Simulation summary

We ran r2SCAN+rVV10 on In on free-standing pristine 1L 1H-WSe2 under +4% biaxial strain (tensile) (at the transition state for passing through) and found that its out-of-plane distance from the centre plane of the sheet is 1.73 Å, its net atomic charge of In from Bader analysis is 0.86 e, its atomic moment of indium by Hirshfeld analysis is 0.07 Bohr magnetons, its total magnetic moment is 1 Bohr magnetons, its d_min(In–Se) is 2.43 Å and its d_min(In–W) is 2.66 Å. When Cd (single atom) / free-standing pristine 1L 1T-HfS2 (where it lands) is calculated with r2SCAN+rVV10 (remark: this method missed its lab check), the out-of-plane distance from the centre plane of the sheet is 4.01 Å. We ran r2SCAN+rVV10 on one Re atom on free-standing monolayer 1H-MoSe2 with two neighbouring empty Se columns (where it lands) (remark: this method missed its lab check) and found that its out-of-plane distance from the centre plane of the sheet is 1.22 Å. We ran r2SCAN+rVV10 on one Se atom on freestanding h-BN monolayer with a 4-atom nanopore (one N and its 3 nearest neighbours missing) (at its deepest site) (remark: bonds of the sheet break open) and found that its out-of-plane distance from the sheet's midplane is 0.24 Å, its net atomic charge of Se from Bader analysis is 1.23 e, its local moment of Se in the PAW sphere is 0.33 Bohr magnetons, its minimum Se(guest)–N(sheet) distance is 1.78 Å, its maximum atomic displacement Δr_max within the membrane is 0.55 Å and its total spin magnetic moment is 2 Bohr magnetons. When one Cl atom on free-standing graphene with an O-substituted divacancy (4 rim atoms replaced) (at the transition state for passing through) is calculated with r2SCAN+rVV10 (remark: bonds of the sheet break open), the out-of-plane distance from the sheet's midplane is 2.00 Å, the net atomic charge of Cl from Bader analysis is -0.13 e, the local moment of Cl in the PAW sphere is 0.00 Bohr magnetons, the minimum Cl(guest)–C(sheet) distance is 1.72 Å, the maximum atomic displacement Δr_max within the membrane is 2.14 Å and the host-sheet strain energy E_strain is 4.01 eV. We ran r2SCAN+rVV10 on single Rh atom on freestanding 1T-ZrS2 monolayer with two S vacancies at nearest sites on opposite faces (at its deepest site) and found that its out-of-plane distance from the centre plane of the sheet is 1.12 Å, its net atomic charge of Rh from Bader analysis is -0.91 e, its d_min(Rh–S) is 2.42 Å and its d_min(Rh–Zr) is 2.54 Å. When one Pb atom on free-standing monolayer h-BN with a four-atom hole (one N and its three neighbours) whose 6 rim atoms each carry one H (at the transition state for passing through) is calculated with r2SCAN+rVV10, the out-of-plane distance from the centre plane of the sheet is 0.04 Å, the net atomic charge of Pb from Bader analysis is 0.05 e, the atomic moment of lead by Hirshfeld analysis is 0.00 Bohr magnetons, the total magnetic moment is 0.0 Bohr magnetons, the d_min(Pb–H) is 2.25 Å and the d_min(Pb–N) is 2.58 Å. We ran r2SCAN+rVV10 on one Cd atom on free-standing pristine monolayer 1T-PtS2 (where it lands) (remark: this method missed its lab check) and found that its out-of-plane distance from the centre plane of the sheet is 3.22 Å.